Simulation summary

O trapped at a vacancy of C in V2AlC in P63/mmc (O next to 6 V) was studied in DFT-r2SCAN (remark: not checked against measurements), where its binding energy of interstitial O to the vacancy (positive if they attract, without zero-point energy) equals 1.30 eV and its binding energy of interstitial O to the vacancy (positive if they attract, with zero-point energy) equals 1.30 eV. Within RPBE on rescaled r²SCAN geometries, O at a vacancy trap on the Ti sublattice of tetragonal C1 N1 Ti2 in I4$_{1}$/amd, No. 141 (O adjacent to 5 Ti, with C of the host shifted off the regular lattice sites) (remark: not checked against measurements; the lowest interstitial has a host atom off its site, which may take a high barrier to reach; in the undisturbed crystal it would dissolve less, bind to vacancies much more strongly and perhaps move faster) is found to have a binding energy of interstitial O to the vacancy (positive if they attract, without zero-point energy) of 3.97 eV and a binding energy of interstitial O to the vacancy (positive if they attract, with zero-point energy from r2SCAN) of 3.97 eV.